First-principles data

## β-Ga2O3 (space group C2/m), Na on Ga's site, octahedral Ga site, neutral, 1e20 defects/cm³, axes b < c < a
r2SCAN + T-matrix and Boltzmann transport results
remark: this method missed its lab check; rough, as an atom is too loosely held to be harmonic
a-axis phonon thermal conductivity at 300 K: 7.60 W m-1 K-1
lattice contribution to the thermal conductivity along [010] at 300 K: 14.1 W m-1 K-1
phonon thermal conductivity normal to the (001) plane at 300 K: 10.1 W m-1 K-1

## 4H-SiC, Nb atom occupying a Si lattice site, 4H polytype, quasi-cubic Si site, q = 0, spin moment 1 μ<sub>B</sub>, defect density 1e20 cm⁻³, isotropic average
r2SCAN + T-matrix and Boltzmann transport results
remark: this method missed its lab check; leaves out scattering by the defect's spin or reorientation; rough, as its electronic state depends on the k-points; the force constants are rough
κ<sub>ph</sub> at 300 K for a 20 nm phonon-boundary scattering length: 25.0 W m-1 K-1
κ<sub>ph</sub> at 300 K for a 100 nm phonon-boundary scattering length: 51.3 W m-1 K-1
κ<sub>ph</sub> at 300 K for a 1000 nm phonon-boundary scattering length: 79.6 W m-1 K-1

## C (space group Fd-3m), Mg on C's site, neutral, 2 unpaired electrons, 1e20 defects/cm³
r2SCAN + T-matrix and Boltzmann transport results
remark: this method missed its lab check; leaves out scattering by the defect's spin or reorientation; rough, as its spin state depends on the k-points; rough, as a distortion around the defect is nearly unstable; sensitive to a small gap between the defect's levels
lattice thermal conductivity κ<sub>L</sub> at 300 K in the mass-only approximation for defect scattering: 1210 W m-1 K-1
lattice thermal conductivity κ<sub>L</sub> at 300 K including only the force-constant perturbation of the defect: 280 W m-1 K-1

## zinc-blende GeSi, Fe atom occupying a Si lattice site, ordered structure, charge state -2, 4 unpaired electrons, free-carrier scattering neglected, defect concentration 1 × 10²⁰ cm⁻³
HSE06 (partly with r2SCAN force constants) + T-matrix and Boltzmann transport results
remark: the same calculation in r2SCAN missed its lab check on dopants that give free carriers; leaves out scattering by the defect's spin or reorientation; the real, disordered material conducts heat much less well
lattice thermal conductivity κ<sub>L</sub> at 300 K in the mass-only approximation for defect scattering: 112 W m-1 K-1
lattice thermal conductivity κ<sub>L</sub> at 300 K including only the force-constant perturbation of the defect: 49.2 W m-1 K-1

## InN, O in an interstitial position, orientation-averaged, net charge +1 e, 1 unpaired e⁻, free-carrier scattering not included
PBEsol (partly with r2SCAN force constants) + T-matrix and Boltzmann transport results
remark: the same calculation in r2SCAN missed its lab check on dopants that give free carriers; the defect's scattering is probably a little low; leaves out scattering by the defect's spin or reorientation; from a small supercell, whose images affect the defect strongly; the host's gap nearly or wholly closes in this functional; rough, as an atom is too loosely held to be harmonic
lattice thermal conductivity κ<sub>L</sub> (300 K, 1e17 defects/cm³): 112 W m-1 K-1
lattice component of the thermal conductivity at 300 K with 1 × 10¹⁸ defects per cm³: 110 W m-1 K-1
κ<sub>ph</sub> (T = 300 K, n<sub>def</sub> = 1 × 10¹⁹ cm⁻³): 93.1 W m-1 K-1
κ<sub>L</sub> at 300 K with 1 × 10²⁰ defects/cm³: 49.1 W m-1 K-1
lattice part of the thermal conductivity at 300 K with 1 × 10²¹ defects per cm³: 17.0 W m-1 K-1